| crystal | space group | case | theory | remark | result |
|---|---|---|---|---|---|
| HfTi3O8 | P2 | - | GGA-PBEsol | - | harmonic average of the effective mass of holes over crystal directions 1.973 m_e |
| Zr2HfO6 | No. 5 | - | GGA-PBE | doubtful | harmonic average of the effective mass of holes over crystal directions 2.163 m_e |
| hexagonal Ge2Sb2Te5 | No. 164 | - | optB88-vdW | - | harmonic average of the effective mass of holes over crystal directions 0.085 m_e |
| Ba2ZrTiO6 | P4/mmm | +4.5% uniaxial strain along [001] | GGA-PBEsol | doubtful | harmonic average of the effective mass of holes over crystal directions 1.334 m_e |
| Hf2ZrS6 | C2/m | +1% biaxial strain in the (001) plane, other dimensions held | PBE+D3(BJ) | - | harmonic average of the effective mass of holes over crystal directions 0.691 m_e; E_strained − E_unstrained 2.096 meV per atom; ⟨σ∥⟩ (tension positive) 1.641 GPa |
| ordered MoSe0.5Te1.5 | No. 187 | -2% equibiaxial strain in (0001) | rev-vdW-DF2 | doubtful: the gap is so narrow that the bands may be inverted | harmonic average of the effective mass of holes over crystal directions 0.921 m_e |
| CdPbSSe | No. 25 | - | LDA | doubtful | harmonic average of the effective mass of holes over crystal directions 0.646 m_e |
| A-La2O3 | - | -2% equibiaxial strain in (0001) | GGA-PBEsol | - | harmonic average of the effective mass of holes over crystal directions 1.287 m_e; E_strained − E_unstrained 10.17 meV per atom; ⟨σ∥⟩ (tension positive) -5.119 GPa |
| HfZrTi2S8 | Pm | - | GLLB-SC | doubtful | harmonic average of the effective mass of holes over crystal directions 0.682 m_e |
| Mg6CdSe3Te4 | No. 160 | - | GGA-PBEsol | - | harmonic average of the effective mass of holes over crystal directions 0.361 m_e |
| Sn3ZnO4 | No. 99 | - | LAK | - | harmonic average of the effective mass of holes over crystal directions 0.784 m_e |
| PbGeSi2O8 | No. 156 | - | GGA-PBEsol | - | harmonic average of the effective mass of holes over crystal directions 2.303 m_e |
| Zn4S3O | No. 8 | +2.4% equibiaxial strain in (010) | GGA-PBEsol | - | harmonic average of the effective mass of holes over crystal directions 0.314 m_e; E_strained − E_unstrained 8.810 meV per atom; ⟨σ∥⟩ (tension positive) 3.478 GPa |
| WSnO5 | No. 31 | [001] axis strained uniaxially by -2.4% | GGA-PBEsol | - | harmonic average of the effective mass of holes over crystal directions 2.817 m_e; E_strained − E_unstrained 4.479 meV per atom; uniaxial stress σ (positive in tension) -4.122 GPa |
| ordered Ge0.25Si0.75O2 | No. 115 | - | revPBE+D3 | doubtful | harmonic average of the effective mass of holes over crystal directions 1.764 m_e |
| Al2B3N3P2 | No. 8 | under 5 GPa pressure | GLLB-SC | doubtful | harmonic average of the effective mass of holes over crystal directions 0.454 m_e |
| AlBiSe3 | No. 161 | - | GGA-PBEsol | - | harmonic average of the effective mass of holes over crystal directions 0.455 m_e |
| Be2MgN2 | No. 164 | - | rSCAN | - | harmonic average of the effective mass of holes over crystal directions 0.732 m_e |
| LaPbAlTiO6 | P4/nmm | - | GGA-PBEsol | doubtful | harmonic average of the effective mass of holes over crystal directions 0.936 m_e |
| W2MoS6 | - | sheet | GGA-PBE | - | harmonic average of the effective mass of holes over crystal directions 0.456 m_e |
| ordered W0.25Mo0.75SSe | No. 6 | - | SCAN | - | harmonic average of the effective mass of holes over crystal directions 0.897 m_e |
| Al2O3 | No. 160 | [0001] axis strained uniaxially by +2.4% | PBE+D4 | - | harmonic average of the effective mass of holes over crystal directions 0.772 m_e; E_strained − E_unstrained 5.795 meV per atom; uniaxial stress σ (positive in tension) 8.378 GPa |
| Ge2Bi2Te5 | R3m | +2.25% biaxial strain in the (0001) plane | rSCAN | - | harmonic average of the effective mass of holes over crystal directions 0.392 m_e |
| InGaP2 | P3m1 | - | GGA-PBE | - | harmonic average of the effective mass of holes over crystal directions 0.182 m_e |
| ordered CsPbBr1.5I1.5 | No. 65 | - | LAK | - | harmonic average of the effective mass of holes over crystal directions 0.190 m_e |
| KBiHf2O6 | Amm2 | +2.4% biaxial strain in the (001) plane, other dimensions held | GGA-PBE | - | harmonic average of the effective mass of holes over crystal directions 1.905 m_e; ⟨σ∥⟩ (tension positive) 7.731 GPa |
| PbSe | - | 2D form | rVV10 | - | harmonic average of the effective mass of holes over crystal directions 0.134 m_e |
| TiSiO4 | No. 3 | - | revTPSS | doubtful | harmonic average of the effective mass of holes over crystal directions 2.268 m_e |
| ordered Ga0.625Al0.375Se | No. 156 | +1% equibiaxial strain in (0001) | PBE+D3(BJ) | - | harmonic average of the effective mass of holes over crystal directions 0.277 m_e; E_strained − E_unstrained 1.462 meV per atom; ⟨σ∥⟩ (tension positive) 1.083 GPa |
| ordered RuGe0.25Si0.75 | No. 146 | - | r²SCAN | doubtful: the gap is so narrow that the bands may be inverted | harmonic average of the effective mass of holes over crystal directions 1.191 m_e |
| HfSSe | - | 2D form | GGA-PBE | - | harmonic average of the effective mass of holes over crystal directions 0.189 m_e; mean in-plane stiffness (2D Young's modulus) 72.56 N/m |
| AlCuBr4 | No. 65 | - | PBE+D4+U | doubtful | harmonic average of the effective mass of holes over crystal directions 1.048 m_e |